* low-cristobalite SiO2(101) carrying 4.9 single silanol (≡Si–OH) sites per nm², etch step (*O)2Si(OH)2 + HCOOH(g) → (*O)Si(OCHO)(OH)2 + *OH (HCOOH breaking the Si-O back bond; once the site has reacted with 1 H2O), 1.63 nm² supercell: transition-state theory on HSE06-D3(BJ)//r2SCAN+rVV10 (remark: r2SCAN+rVV10 missed its lab check on barriers) log10 of the rate of crossing the barrier in s⁻¹ (from the gas at 1 Torr, per free site, 250 °C) -6.5, log10 of the rate of crossing the barrier in s⁻¹ (from the gas at 1 Torr, per free site, 600 °C) -3.7, log10 of the rate constant of crossing the barrier in s⁻¹ (from the adsorbed state, 25 °C) -12.7, log10 of the rate constant of crossing the barrier in s⁻¹ (from the adsorbed state, 250 °C) -2.1, log10 of the rate constant of crossing the barrier in s⁻¹ (from the adsorbed state, 600 °C) 3.6